First-principles data

[r²SCAN+rVV10] Ni3Si(111) [Pm-3m]/RbDyS2(0001) [R-3m] stack: shortest nearest-neighbour distance across the interface = 3.32 angstrom, interface dipole = 3.44 eV
[r²SCAN+rVV10] Fm-3m Cu(110) on Cmce BaSiN2(010): shortest nearest-neighbour distance across the interface = 3.04 angstrom, interface dipole = 2.58 eV
[r²SCAN+rVV10] ScAs(100) [Fm-3m]/Zn3P2(100) [P42/nmc] stack, fit 2: shortest nearest-neighbour distance across the interface = 2.43 angstrom, interface dipole = -0.679 eV
[r²SCAN+rVV10] Ti(0001) [P63/mmc]/MgTiO3(0001) [R-3] stack: shortest nearest-neighbour distance across the interface = 1.96 angstrom, interface dipole = 2.58 eV
[r²SCAN+rVV10] Cu(100) [Fm-3m]/CaSb2O6(10-12) [P-31m] stack, fit 2: shortest nearest-neighbour distance across the interface = 1.92 angstrom, interface dipole = 0.254 eV
[r²SCAN+rVV10] YbPd(110) [Pm-3m]/Ge(110) [Fd-3m] stack: shortest nearest-neighbour distance across the interface = 2.59 angstrom, interface dipole = -1.66 eV
[r²SCAN+rVV10] VN(100) [Fm-3m]/CsS(011) [Immm] stack, fit 2: shortest nearest-neighbour distance across the interface = 3.02 angstrom, interface dipole = 1.57 eV
[r²SCAN+rVV10] CoSn2(100) [I4/mcm]/HfO2(111) [Fm-3m] stack: shortest nearest-neighbour distance across the interface = 2.19 angstrom, interface dipole = 0.140 eV
[r²SCAN+rVV10] ScB12(100) [Fm-3m]/GeS(001) [Pnma] stack, fit 3: shortest nearest-neighbour distance across the interface = 1.88 angstrom, interface dipole = 0.222 eV
[r²SCAN+rVV10] PdTe2(0001) [P-3m1]/HfGeTe4(010) [Cmc21] stack: shortest nearest-neighbour distance across the interface = 3.34 angstrom, interface dipole = 0.227 eV
[r²SCAN+rVV10] NbP(103) [I41md]/ThSe2(001) [Pnma] stack: shortest nearest-neighbour distance across the interface = 2.66 angstrom, interface dipole = 0.318 eV
[r²SCAN+rVV10] Fm-3m Al(100) on Imma SiB3(100): shortest nearest-neighbour distance across the interface = 2.27 angstrom, interface dipole = -0.660 eV
[r²SCAN+rVV10] Pm-3m ScAl3(100) on P63/mmc GaS(0001): shortest nearest-neighbour distance across the interface = 2.78 angstrom, interface dipole = -0.334 eV
[r²SCAN+rVV10] Au(111) [Fm-3m]/MgH2(101) [P42/mnm] stack: shortest nearest-neighbour distance across the interface = 1.69 angstrom, interface dipole = 1.44 eV
[r²SCAN+rVV10] Au(111) [Fm-3m]/TbNiSb(110) [F-43m] stack: shortest nearest-neighbour distance across the interface = 2.61 angstrom, interface dipole = 1.55 eV
[r²SCAN+rVV10] Ta4AlC3(0001) [P63/mmc]/BiGaO3(001) [Pcca] stack: shortest nearest-neighbour distance across the interface = 2.08 angstrom, interface dipole = -0.126 eV
[r²SCAN+rVV10] SrS(100) [Fm-3m]/Ba2BiSbO6(01-12) [R-3] stack: shortest nearest-neighbour distance across the interface = 2.46 angstrom
[r²SCAN+rVV10] VRh3(110) [Pm-3m]/Ca3SiO(001) [Pnma] stack: shortest nearest-neighbour distance across the interface = 2.31 angstrom, interface dipole = 2.28 eV
[r²SCAN+rVV10] TaB2(0001) [P6/mmm]/LaGaO3(110) [Pnma] stack: shortest nearest-neighbour distance across the interface = 1.92 angstrom, interface dipole = 1.45 eV
[r²SCAN+rVV10] MoO2(100) [P42/mnm]/Sr3V2O8(0001) [R-3m] stack, fit 2: shortest nearest-neighbour distance across the interface = 2.63 angstrom, interface dipole = 1.56 eV
[r²SCAN+rVV10] Fm-3m Pt(100) on Cmcm Sr2Ta2O7(010), fit 2: shortest nearest-neighbour distance across the interface = 2.19 angstrom, interface dipole = 1.47 eV
[r²SCAN+rVV10] In(001) [I4/mmm]/MgO(100) [Fm-3m] stack: shortest nearest-neighbour distance across the interface = 2.89 angstrom, interface dipole = 0.719 eV
[r²SCAN+rVV10] Fm-3m Al(111) on P-3m1 Nd2O3(0001): shortest nearest-neighbour distance across the interface = 1.83 angstrom, interface dipole = 1.06 eV
[r²SCAN+rVV10] Rh(110) [Fm-3m]/AlNbO4(110) [C2/m] stack: shortest nearest-neighbour distance across the interface = 2.06 angstrom, interface dipole = -0.113 eV